Compound, Space group, System, Method, Remark, Surface formation energy [J/m^2]
ScC, Pnma, (112) surface, DFT (r2SCAN), -, 1.7
La2AcNi6B6C3, Fmmm, "(201) surface, no spin", DFT (r2SCAN), -, 1.4
Ti2Mo2GeC3, P6_3/mmc, (10-11) face, DFT (r2SCAN), -, 1.9
Li4HgSn3F18, R-3, (01-12) face, r2SCAN+rVV10, -, 0.5
MnNi3Al4, P4/mmm, (111) surface, DFT (r2SCAN), -, 1.9
Zr5Pb3O, P63/mcm, (10-11) surface, DFT (PBEsol), -, 1.4
Nb3S4, P6_3/m, (21-30) face, DFT (r2SCAN), -, 0.9
Tl3TaS4, I-43m, (411) face, DFT (r2SCAN), -, 0.2
Tl2CuVTe4, Fddd, (021) face, r2SCAN+rVV10, perhaps lowered by a distortion, 0.2
Pb2AlNbO6, Fm-3m, (11-20) surface, DFT (r2SCAN), may be polar, 2.8
Rb4Sc3Sb3Se8, P-3m1, (0001) face, r2SCAN+rVV10, may be polar, 0.9
TiNb10VB24, P-6m2, (0001) face, DFT (r2SCAN), -, 3.0
V3WRe5Al, I4/mmm, (116) face, DFT (LDA), -, 3.7
Ba2LuBO2N2, P4/mmm, (101) face, DFT (r2SCAN), -, 0.8
Ti5Os8Sn3, Pm-3m, (110) face, r2SCAN+rVV10, may be polar, 2.9
Pd7Al, Fm-3m, (331) surface, DFT (r2SCAN), -, 1.7
LiBa2YH4O2, I4/mmm, (101) surface, DFT (r2SCAN), perhaps lowered by a distortion, 0.6
BaBeGeO4, P2_1/c, (010) face, DFT (r2SCAN), -, 0.8
CsMoTcO7, Cmc21, (110) surface, r2SCAN+U+rVV10, perhaps lowered by a distortion, 0.4
cubic Laves phase LaAl2, Fd-3m, (331) surface, DFT (r2SCAN), -, 1.1
LiGdGeSiN4, I-4, (110) face, DFT (r2SCAN), may be polar, 2.0
AgMgCdAlTe4, I-4, (102) surface, r2SCAN+rVV10, -, 0.4
CsInC4, P6/mmm, (0001) face, DFT (r2SCAN), -, 0.2
Mn2HfAl, Fm-3m, (210) surface, DFT (r2SCAN), perhaps lowered by a distortion, 1.8
ZrNiSn, P-62m, "(20-21) face, spin-paired calculation", DFT (r2SCAN), -, 1.5
Hf3B4N, P63/mmc, (10-15) surface, DFT (r2SCAN), -, 2.7
YCu2O4, C2/c, (11-1) surface, r2SCAN+U+rVV10, -, 1.9
K2CuSbSe4, I-4, (100) surface, DFT (r2SCAN), -, 0.2
VO(SO4), Cc, (010) face, r2SCAN+U+rVV10, -, 0.7
Ca3Fe2Te2O12, I41/acd, (100) surface, DFT (r2SCAN), may be polar, 1.0
LaCu3Ti4O12, Im-3, (100) surface, DFT (r2SCAN), -, 1.2
CaY4Cu4Zn, P4/m, (120) surface, DFT (r2SCAN), -, 1.2